Simulation summary

We ran r²SCAN+U on Mn7O8 in Fm-3m, #225 and found that its density is 5.01 g/cm³ and its energy above competing phases is 41 meV/atom.

When a (101)-oriented RbIn31 surface in I4/mmm, #139 is calculated with r²SCAN, the surface energy is 0.28 J/m2.

We ran r²SCAN+rVV10 on the (10-11) surface of Cd5Te4Se in P3m1 (remark: perhaps lowered by a distortion) and found that its surface energy is 0.40 J/m2.

We ran r²SCAN on the (001) surface of Y5Se2S5 in C2/m and found that its adsorption energy of whole NH3 in r2SCAN is -1.24 eV.